| crystal | space group | case | theory | remark | result |
|---|---|---|---|---|---|
| β-Si3N4(0001) surface terminated with 6.0 NH2 and 6.0 NH per nm² | - | band of the C-O stretch of CO bonded to Ru (the higher in wavenumber of 2 such; one mode per cell) at the reacting site after the step Ru(chd)(CO)3 → Ru(chd)(CO)2* + CO (chd = 1,3-cyclohexadiene), 1.5 nm² per periodic cell | rev-vdW-DF2 | such values missed their lab check in r2SCAN+rVV10; the product may have lower forms | harmonic frequency 1958 1/cm |
| low-cristobalite SiO2(101) (single-silanol coverage: 4.9 nm⁻²) | - | band of the symmetric C-H stretch of CH3 bonded to N (6 modes per cell) at the reacting site after the step B-O-H* + Hf(NMe2)4 → B-O-Hf(NMe2)3* + HNMe2 (earlier: BCl3 binds at O-H and loses Cl as HCl, then H2O replaces the grafted group's Cl with OH, releasing HCl (twice)), 1.6 nm² per periodic cell | rev-vdW-DF2 | such values missed their lab check in r2SCAN+rVV10; the product may have lower forms | harmonic band position averaged over modes with intensities as weights 2858 1/cm |
| HfO2(-111) (monoclinic, hydroxylated, terminal OH 2.3/nm², bridging OH 2.3/nm²) | - | band of the O-H stretch of OH bonded to Hf (one mode per cell) at the reacting site before the step O-H* + ZrCl4 → O-ZrCl3* + HCl, 1.3 nm² per periodic cell | r²SCAN+rVV10 | such values missed their lab check in r2SCAN+rVV10 | harmonic frequency 3811 1/cm; fundamental frequency in the Morse oscillator model 3625 1/cm; harmonic frequency ω of the deuterated analog (D for H) 2774 1/cm |
| Si(001)-2×1 with all other surface sites capped by H | - | band of the rock of GeH3 bonded to Sn (2 modes per cell) at the reacting site after the step Ge2H6(g) → GeH3* + GeH3* (at the two atoms of one dimer (bare Si and bare Sn)), 2.4 nm² per periodic cell | r²SCAN+rVV10 | the product may have lower forms | harmonic band position averaged over modes with intensities as weights 430 1/cm; harmonic frequency ω of the deuterated analog (D for H) 312 1/cm |
| 2H-MoS2 | P63/mmc | C on S's site next to a vacancy of S, 2H polytype, at the measured lattice, charge -1, Cs but nearly C3v symmetry, local vibrational mode: the highest of 3 | r2SCAN meta-GGA | - | harmonic vibrational frequency 732 1/cm; ω_harm (¹²C → ¹³C at the defect's C) 705 1/cm |
| Ir(111), with a quarter layer of O in fcc hollows (2×2) | - | band of the C-C stretch of CH bonded to two C, Ir and Pt (mixed with the C-C stretch of CH bonded to two C and Pt; bend of CH bonded to two C, Ir and Pt; one mode per cell) at the reacting site after the step Pt(MeCp)Me3 → C9H15Pt* + H* (Pt(MeCp)Me3 dissociates at a C-H bond of the ring's methyl), 1.0 nm² cell | r²SCAN+rVV10 | such values missed their lab check in r2SCAN+rVV10; the product may have lower forms | harmonic frequency 1309 1/cm; harmonic frequency ω of the deuterated analog (D for H) 1266 1/cm |
| clean Mo(110) | - | band of the antisymmetric N-H stretch of NH2 bonded to two Mo (one mode per cell) at the reacting site before the step NH2* → NH* + H* (earlier: NH2 is adsorbed alone), 1.1 nm² per periodic cell | DFT (PBEsol) | such values missed their lab check in r2SCAN+rVV10 | harmonic frequency 3410 1/cm |
| cubic MgO (magnesium monoxide) | No. 225 | B–N complex (B_Mg–N_O), charge 0, Cs symmetry, local vibrational mode: the highest of 4, shared by the defect's B and N | PBEsol at r²SCAN's lattice | its lab check passed, but had no case like this | harmonic vibrational frequency 1212 1/cm |
| B4 zinc monoxide | - | N–Zn complex (N_O–Zn_i), charge +1, C1 symmetry, further mode above the host's phonon bands: the 2nd highest of 2, largest on an O with 4 Zn as neighbours | r2SCAN meta-GGA | - | harmonic vibrational frequency 618 1/cm |
| 2H-tungsten(IV) sulfide | No. 194 | N atom occupying a S lattice site, 2H polytype, at the measured lattice, charge 0, C3v symmetry, local vibrational mode: the 2nd highest of 3, 2-fold degenerate | DFT (PBEsol) | - | harmonic vibrational frequency 592 1/cm |
| wurtzite gallium mononitride | - | O interstitial, charge -2, C3v symmetry, local vibrational mode: the 2nd highest of 3 found about its light atoms, in a phonon gap | RPBE at r²SCAN's lattice | its lab check passed, but had no case like this | harmonic vibrational frequency 416 1/cm |
| cubic cadmium(II) telluride | - | P–vacancy complex (P_Te–Vac_Cd), charge -2, C3v symmetry, local vibrational mode: the highest of 2, 2-fold degenerate | PBEsol at r²SCAN's lattice | - | ω_harm (64-site cell, 1 k-point) 295 1/cm |
| bare Ru(0001) | - | band of the skeletal bend at C bonded to two C and four Ru (mixed with the antisymmetric Ru-C stretch of C bonded to two C and four Ru; antisymmetric Ru-C stretch of CH bonded to two C and two Ru; one mode per cell) at the reacting site after the step RuCp2 → C10H9Ru* + H* (RuCp2 dissociates at a C-H bond of a ring), 1.0 nm² cell | DFT (PBEsol) | such values missed their lab check in r2SCAN+rVV10; the product may have lower forms | harmonic frequency 527 1/cm |
| C-type yttrium sesquioxide | - | F–H complex (F_O–H_i), charge 0, C1 symmetry, local vibrational mode: the highest of 3 | r2SCAN meta-GGA | - | harmonic vibrational frequency 1232 1/cm; ω_harm (80-site cell, 1 k-point) 1238 1/cm; harmonic vibrational frequency of the deuterated defect (H → D) 880 1/cm |
| bare α-Al2O3(0001) | - | band of the Al-O stretch of O bonded to Al and Hf (one mode per cell) at the reacting site after the step HfCl3* → HfCl2* + Cl* (earlier: HfCl4 dissociates at its bond to Cl), 1.4 nm² cell | DFT (PBEsol) | such values missed their lab check in r2SCAN+rVV10; other bonds also changed, which the equation doesn't show; the product may have lower forms; less sure, as it couples to atoms that were held | harmonic frequency 797 1/cm |
| diamond(111), with one H on each top C atom | - | band of the C-H stretch of CH bonded to three C (5 modes per cell) at the reacting site before the step C-H* + Hf(NMe2)4 → C-Hf(NMe2)3* + HNMe2, 0.9 nm² cell | DFT (PBEsol) | - | harmonic band position averaged over modes with intensities as weights 2866 1/cm |